At the PBEsol on HSE06 geometries level, a Zr-on-Al substitution in corundum (alumina) (charge -1, spin 1, about C3 symmetry, nucleus: Al with 6 O at 1.84 to 1.97 Å, 4.76 Å from the atom with the most spin, mean of 3 alike) (remark: the sign means little, as η is near 1) shows a quadrupole coupling constant C_Q(²⁷Al) of 2.01 MHz.

According to PBEsol on HSE06 geometries, an Al vacancy adjacent to a C-on-N substitution in 2H-aluminum nitride (charge -1, spin 1/2, about Cs symmetry, nucleus: Al with 3 N at 1.87 to 1.92 Å and 1 C at 1.94 Å, 3.12 Å from the atom with the most spin) (remark: this charge is never the stable one) has a quadrupole coupling constant C_Q(²⁷Al) of 5.72 MHz and a Voronoi spin population of the atom of 0.002 electrons.